Calculated properties

RPBE ΔSCF on r²SCAN+rVV10 geometries run on clean (111) surface of copper, surface Cu atom (bonded to 9 Cu, and to Si of the adsorbate; level with the adsorbate-free surface's top heavy atom; one of 3 alike) beside reacted SiCl2 (split into ClSi (on Cu) and Cl (on Cu)), coverage 1.14 per nm² (remark: its lab check passed, but had no case like this; other products may be lower) finished: Fermi-referenced Cu 2p3/2 XPS binding energy calibrated to a single measured peak = 933.08 eV, ΔBE(Cu 2p3/2) vs. the substrate peak = 0.27 eV